First-principles data

Formula  Symmetry  Theory  Result
ZnPtCe  Pnma, no. 62  PET-OMat-S (machine-learned potential)  shear modulus (Hill average) 24.47 GPa; Young's modulus (Hill average) 67.40 GPa; Poisson's ratio (Hill average) 0.377; longitudinal speed of sound in a polycrystal 3.381 km/s; transverse speed of sound in a polycrystal 1.502 km/s; elastic Debye temperature 184.6 K
BiSb2As5Te6  Pm  MACE-MPA-0 (machine-learned potential)  shear modulus (Hill average) 15.49 GPa; Young's modulus (Hill average) 40.32 GPa; highest zone-centre vibration of the computed cell 181.6 cm⁻¹; energy of mixing from Bi3As5Te6 and Sb3As5Te6 in the Pm structure 5.031 meV/atom; Poisson's ratio (Hill average) 0.302; longitudinal speed of sound in a polycrystal 2.910 km/s
Al2NiIr2Zr3Mg  Amm2, no. 38  SevenNet-0 (machine-learned potential)  shear modulus (Hill average) 18.68 GPa; Young's modulus (Hill average) 53.34 GPa; Poisson's ratio (Hill average) 0.427; longitudinal speed of sound in a polycrystal 4.201 km/s; transverse speed of sound in a polycrystal 1.495 km/s; elastic Debye temperature 194.6 K
Zn8PdCa3  C2/m, no. 12  MACE-MPA-0 (machine-learned potential)  shear modulus (Hill average) 24.82 GPa; Young's modulus (Hill average) 64.54 GPa; elastic constant C11 77.40 GPa; elastic constant C12 37.13 GPa; elastic constant C13 38.48 GPa; elastic constant C33 107.7 GPa
In3Hg2Li3Se8  P-4, no. 81  r²SCAN  shear modulus (Hill average) 14.36 GPa; Young's modulus (Hill average) 38.19 GPa; elastic constant C11 47.08 GPa; elastic constant C12 30.20 GPa; elastic constant C13 32.91 GPa; elastic constant C33 50.69 GPa
AuPdCa2  Cmmm, no. 65  SevenNet-0 (machine-learned potential)  shear modulus (Hill average) 18.16 GPa; Young's modulus (Hill average) 48.69 GPa; elastic constant C11 70.33 GPa; elastic constant C12 42.36 GPa; elastic constant C13 41.07 GPa; elastic constant C33 68.05 GPa
IrNb2HfO8  Cmmm, no. 65  MACE-MPA-0 (machine-learned potential)  shear modulus (Hill average) 78.80 GPa; Young's modulus (Hill average) 212.6 GPa; Poisson's ratio (Hill average) 0.349; longitudinal speed of sound in a polycrystal 6.585 km/s; transverse speed of sound in a polycrystal 3.173 km/s; elastic Debye temperature 462.5 K
Cd2Ac2AsPO2  Imma, no. 74  SevenNet-0 (machine-learned potential)  shear modulus (Hill average) 29.87 GPa; Young's modulus (Hill average) 79.11 GPa; highest zone-centre vibration of the computed cell 487.0 cm⁻¹; energy of mixing from AcCdPO and AcCdAsO in the P4/nmm structure 2.815 meV/atom; Poisson's ratio (Hill average) 0.324; longitudinal speed of sound in a polycrystal 3.854 km/s
AuRbCsP  Ama2, no. 40  PET-OMat-S+D3(BJ) (machine-learned potential)  shear modulus (Hill average) 8.22 GPa; Young's modulus (Hill average) 21.78 GPa; Poisson's ratio (Hill average) 0.324; longitudinal speed of sound in a polycrystal 2.351 km/s; transverse speed of sound in a polycrystal 1.199 km/s; elastic Debye temperature 125.5 K
WNa3O3F3  R3, no. 146  PBEsol  shear modulus (Hill average) 25.09 GPa; Young's modulus (Hill average) 64.05 GPa; elastic constant C11 88.90 GPa; elastic constant C12 36.59 GPa; elastic constant C13 29.69 GPa; elastic constant C33 66.17 GPa
SnInAu4Sb2  I4/mmm, no. 139  MACE-MPA-0 (machine-learned potential)  shear modulus (Hill average) 11.99 GPa; Young's modulus (Hill average) 33.84 GPa; elastic constant C11 121.6 GPa; elastic constant C12 34.02 GPa; elastic constant C13 34.95 GPa; elastic constant C33 123.2 GPa
Zr2Hf6N  Fm-3m, no. 225  MACE-MPA-0 (machine-learned potential)  shear modulus (Hill average) 32.58 GPa; Young's modulus (Hill average) 89.10 GPa; elastic constant C11 126.7 GPa; elastic constant C12 104.9 GPa; elastic constant C44 65.00 GPa; Poisson's ratio (Hill average) 0.368
Pb2AcNaSe4  I-4m2, no. 119  SevenNet-l3i5 (machine-learned potential)  shear modulus (Hill average) 20.33 GPa; Young's modulus (Hill average) 52.02 GPa; elastic constant C11 90.67 GPa; elastic constant C12 13.63 GPa; elastic constant C13 13.83 GPa; elastic constant C33 89.42 GPa
Cd3ZnTe3Se  Cm  Stillinger-Weber (force field)  shear modulus (Hill average) 22.29 GPa; Young's modulus (Hill average) 57.93 GPa; highest zone-centre vibration of the computed cell 284.2 cm⁻¹; energy of mixing from Cd3ZnTe4 and Cd3ZnSe4 in the I-42m structure 7.440 meV/atom; Poisson's ratio (Hill average) 0.300; longitudinal speed of sound in a polycrystal 3.660 km/s
Zn2CaRb2S4  C2/m, no. 12  PBEsol  shear modulus (Hill average) 19.85 GPa; Young's modulus (Hill average) 49.49 GPa; highest zone-centre vibration of the computed cell 324.2 cm⁻¹; Poisson's ratio (Hill average) 0.246; longitudinal speed of sound in a polycrystal 4.061 km/s; transverse speed of sound in a polycrystal 2.356 km/s
ordered OsSi0.5Ge0.5  P21, no. 4  SevenNet-0 (machine-learned potential)  shear modulus (Hill average) 39.59 GPa; Young's modulus (Hill average) 111.7 GPa; highest zone-centre vibration of the computed cell 398.7 cm⁻¹; energy of mixing from OsGe and OsSi in the P213 structure -18.27 meV/atom; Poisson's ratio (Hill average) 0.410; longitudinal speed of sound in a polycrystal 4.305 km/s
Mg2ZnHgSi4As8  Pm  N12  shear modulus (Hill average) 26.44 GPa; Young's modulus (Hill average) 69.05 GPa; highest zone-centre vibration of the computed cell 456.7 cm⁻¹; Poisson's ratio (Hill average) 0.306; longitudinal speed of sound in a polycrystal 4.499 km/s; transverse speed of sound in a polycrystal 2.380 km/s
ordered BaPdSe0.5S1.5  Pm, no. 6  PBEsol  shear modulus (Hill average) 16.52 GPa; Young's modulus (Hill average) 44.04 GPa; highest zone-centre vibration of the computed cell 334.3 cm⁻¹; energy of mixing from BaPdS2 and BaPdSe2 in the Cmcm structure 5.322 meV/atom; Poisson's ratio (Hill average) 0.333; longitudinal speed of sound in a polycrystal 3.489 km/s
Cu9Ag  Pmmm, no. 47  EAM (force field)  shear modulus (Hill average) 42.69 GPa; Young's modulus (Hill average) 116.0 GPa; Poisson's ratio (Hill average) 0.358; longitudinal speed of sound in a polycrystal 4.618 km/s; transverse speed of sound in a polycrystal 2.169 km/s; elastic Debye temperature 313.7 K
Rb2MgFeH6  P-3m1  r²SCAN  shear modulus (Hill average) 14.52 GPa; Young's modulus (Hill average) 36.09 GPa; elastic constant C11 40.33 GPa; elastic constant C12 14.35 GPa; elastic constant C13 -1.14 GPa; elastic constant C33 119.0 GPa
Cu6PtPdCd2Mg2  R3m, no. 160  PET-OMat-S (machine-learned potential)  shear modulus (Hill average) 40.51 GPa; Young's modulus (Hill average) 108.0 GPa; highest zone-centre vibration of the computed cell 297.9 cm⁻¹; energy of mixing from Mg4PdPtCu6 and Cd4PdPtCu6 in the R-3m structure -15.82 meV/atom; Poisson's ratio (Hill average) 0.333; longitudinal speed of sound in a polycrystal 4.322 km/s
TiCu2Ag6  Immm  EAM (force field)  shear modulus (Hill average) 36.74 GPa; Young's modulus (Hill average) 99.60 GPa; highest zone-centre vibration of the computed cell 231.1 cm⁻¹; energy of mixing from TiCu8 and TiAg8 in the I4/mmm structure 30.43 meV/atom; Poisson's ratio (Hill average) 0.355; longitudinal speed of sound in a polycrystal 4.186 km/s
Co2TiP2  P-3m1, no. 164  PET-OMat-S (machine-learned potential)  shear modulus (Hill average) 78.94 GPa; Young's modulus (Hill average) 205.2 GPa; elastic constant C11 274.5 GPa; elastic constant C12 142.4 GPa; elastic constant C13 104.1 GPa; elastic constant C33 288.5 GPa
ordered CdGeP0.5As1.5  C2, no. 5  PET-MAD-S 1.6+D3(BJ) (machine-learned potential)  shear modulus (Hill average) 30.02 GPa; Young's modulus (Hill average) 78.22 GPa; highest zone-centre vibration of the computed cell 355.2 cm⁻¹; Poisson's ratio (Hill average) 0.303; longitudinal speed of sound in a polycrystal 4.440 km/s; transverse speed of sound in a polycrystal 2.361 km/s